Simulation summary

corundum-type cobalt(III) oxide
functional: HSE06
volume: 8.4 Å³ per atom

Li₄HfTiO₆ (lithium hafnium titanium oxide) (space group C2)
functional: r2SCAN+U
volume: 9.5 Å³ per atom

intermetallic TaIrAu (space group Pnma)
functional: r2SCAN
volume: 16.2 Å³ per atom

CeSmN₂ (cerium samarium nitride) (space group R3̄m)
functional: r2SCAN
volume: 16.2 Å³ per atom

Ga2Cr7Te16 (space group R-3m)
functional: r2SCAN+D4
volume: 27.3 Å³ per atom

Ba₃SrRu₂O₉ (barium strontium ruthenium oxide) (space group P6₃/mmc)
functional: r2SCAN
volume: 15.7 Å³ per atom

K₁₅Ga₇Al₈O₂₈(NH₂)F₃ (space group P1)
functional: HSE06
volume: 15.0 Å³ per atom

Ti₂₉N₃₅ (titanium nitride) (space group I4/m)
functional: r2SCAN
volume: 10.1 Å³ per atom